Computed values

[AMSET (on r2SCAN's bands)] rhombohedral aluminum carbide: mobility of electrons in the photodiode = 376.0 cm²/(V s), mobility of holes in the photodiode = 36.2 cm²/(V s)
[AMSET (on r2SCAN's bands)] CaGeO3 wollastonite (P-1): mobility of electrons in the photodiode = 51.2 cm²/(V s), mobility of holes in the photodiode = 1.3 cm²/(V s)
[AMSET (on r2SCAN's bands)] NiAs-type barium oxide (No. 194): mobility of electrons in the photodiode = 32.5 cm²/(V s), mobility of holes in the photodiode = 9.1 cm²/(V s)
[AMSET (on r2SCAN's bands)] cubic LAO: mobility of electrons in the photodiode = 39.8 cm²/(V s), mobility of holes in the photodiode = 9.3 cm²/(V s)
[AMSET (on r2SCAN's bands)] OsSbS (No. 14): mobility of electrons in the photodiode = 17.4 cm²/(V s), mobility of holes in the photodiode = 46.7 cm²/(V s)
[AMSET (on r2SCAN's bands)] BiIn3S6 (P21/m): mobility of electrons in the photodiode = 8.2 cm²/(V s), mobility of holes in the photodiode = 2.7 cm²/(V s)
[AMSET (on HSE06's bands)] Sc4C3 (No. 220): mobility of electrons in the photodiode = 244.0 cm²/(V s), mobility of holes in the photodiode = 736.9 cm²/(V s)
[AMSET (on r2SCAN's bands)] tin(II) tetrachloroaluminate (No. 15): mobility of electrons in the photodiode = 0.3 cm²/(V s), mobility of holes in the photodiode = 0.3 cm²/(V s)
[AMSET (on HSE06's bands)] BiBa4SbO (No. 107): mobility of electrons in the photodiode = 87.9 cm²/(V s), mobility of holes in the photodiode = 81.7 cm²/(V s)
[AMSET (on r2SCAN's bands)] CuLuSrS3 (No. 63): mobility of electrons in the photodiode = 26.9 cm²/(V s), mobility of holes in the photodiode = 13.2 cm²/(V s)
[AMSET (on r2SCAN's bands)] strontium cerate (No. 62): mobility of electrons in the photodiode = 0.3 cm²/(V s), mobility of holes in the photodiode = 3.7 cm²/(V s)
[AMSET (on HSE06's bands)] KSbP2Se6 (No. 4): mobility of electrons in the photodiode = 2.1 cm²/(V s), mobility of holes in the photodiode = 2.9 cm²/(V s)